Computed values

When O on Co(0001) exposed to 30 L O₂ at 200 K is calculated with r²SCAN (VASP), the adsorption energy of the last O atoms added is -2.35 eV and the average oxygen chemisorption energy is -2.58 eV.

When oxygen on Pt_ML/Ru(0001) exposed to 1 L O₂ at 700 K is calculated with r²SCAN (VASP), the adsorption energy of the last O atoms added is -0.43 eV and the average oxygen chemisorption energy is -0.37 eV.

We ran BEEF-vdW (VASP) on O on Os(0001) exposed to 1.38 L O₂ at 350 K and found that its adsorption energy of the last O atoms added is -1.95 eV and its average oxygen chemisorption energy is -2.34 eV.

When oxygen on Rh(111), after 530 L of O2 at 300 K is calculated with r²SCAN (VASP, hop ceiling: 0.2), the adsorption energy of the last O atoms added is -1.55 eV and the average oxygen chemisorption energy is -1.85 eV.

We ran the mean of r²SCAN and BEEF-vdW on oxygen on Pd(111), after 300 L of O2 at 600 K and found that its adsorption energy of the last O atoms added is -1.39 eV and its average oxygen chemisorption energy is -1.40 eV.

We ran the mean of r²SCAN and BEEF-vdW on O on Mo(110) exposed to 1000 L O₂ at 300 K and found that its adsorption energy of the last O atoms added is -3.22 eV and its average oxygen chemisorption energy is -3.78 eV.

We ran BEEF-vdW (VASP) on oxygen on a monolayer of Rh on Ir(111), after 10 L of O2 at 450 K and found that its adsorption energy of the last O atoms added is -1.34 eV and its average oxygen chemisorption energy is -1.59 eV.

We ran PET-MAD (a learned potential) on oxygen on Rh_ML/Pt(111) exposed to 30 L O₂ at 400 K and found that its adsorption energy of the last O atoms added is -2.15 eV and its average oxygen chemisorption energy is -2.87 eV.

We ran BEEF-vdW (VASP) on O on Pt(111) exposed to 30 L O₂ at 200 K and found that its adsorption energy of the last O atoms added is -0.95 eV and its average oxygen chemisorption energy is -0.95 eV.

When O on Ta(110) exposed to 300 L O₂ at 600 K is calculated with PET-MAD (a learned potential), the adsorption energy of the last O atoms added is -4.82 eV and the average oxygen chemisorption energy is -5.61 eV.

When O on W(110) exposed to 1.35 L O₂ at 350 K is calculated with BEEF-vdW (VASP), the adsorption energy of the last O atoms added is -3.92 eV and the average oxygen chemisorption energy is -3.97 eV.

When O on Ti(0001) exposed to 36.5 L O₂ at 300 K is calculated with r²SCAN (VASP), the adsorption energy of the last O atoms added is -5.80 eV and the average oxygen chemisorption energy is -6.19 eV.

When O on Zr(0001) exposed to 100 L O₂ at 300 K is calculated with the mean of r²SCAN and BEEF-vdW (remark: a bulk oxide is more stable), the adsorption energy of the last O atoms added is -4.82 eV and the average oxygen chemisorption energy is -5.62 eV.

When oxygen on Pt_ML/Ir(111) exposed to 3 L O₂ at 350 K is calculated with r²SCAN (VASP), the adsorption energy of the last O atoms added is -0.73 eV and the average oxygen chemisorption energy is -0.66 eV.

We ran the mean of r²SCAN and BEEF-vdW on oxygen on Mo_ML/W(110) exposed to 30 L O₂ at 450 K and found that its adsorption energy of the last O atoms added is -3.65 eV and its average oxygen chemisorption energy is -3.97 eV.

We ran the mean of r²SCAN and BEEF-vdW on oxygen on Pd_ML/Pt(111) exposed to 100 L O₂ at 300 K (remark: a saddle wasn't confirmed) and found that its adsorption energy of the last O atoms added is -1.26 eV and its average oxygen chemisorption energy is -1.25 eV.

We ran the mean of r²SCAN and BEEF-vdW on O on V(110) exposed to 300 L O₂ at 250 K (remark: a bulk oxide is more stable) and found that its adsorption energy of the last O atoms added is -2.47 eV and its average oxygen chemisorption energy is -4.30 eV.

We ran BEEF-vdW (VASP) on oxygen on Nb(110), after 1.3 L of O2 at 350 K and found that its adsorption energy of the last O atoms added is -4.54 eV and its average oxygen chemisorption energy is -4.58 eV.

We ran r²SCAN (VASP) on oxygen on Pd_ML/Au(111) exposed to 30 L O₂ at 200 K and found that its adsorption energy of the last O atoms added is -1.45 eV and its average oxygen chemisorption energy is -1.45 eV.

We ran the mean of r²SCAN and BEEF-vdW on O on Ru(0001) exposed to 1000 L O₂ at 250 K and found that its adsorption energy of the last O atoms added is -1.43 eV and its average oxygen chemisorption energy is -2.29 eV.

We ran the mean of r²SCAN and BEEF-vdW on oxygen on a monolayer of Pd on Ru(0001), after 1 L of O2 at 450 K and found that its adsorption energy of the last O atoms added is -0.77 eV and its average oxygen chemisorption energy is -0.76 eV.

When O on Ir(111) exposed to 50 L O₂ at 280 K is calculated with BEEF-vdW (VASP, hop ceiling: 3), the adsorption energy of the last O atoms added is -0.62 eV and the average oxygen chemisorption energy is -1.27 eV.

We ran r²SCAN (VASP) on O on Cu(111) exposed to 1000 L O₂ at 250 K and found that its adsorption energy of the last O atoms added is -1.71 eV and its average oxygen chemisorption energy is -1.77 eV.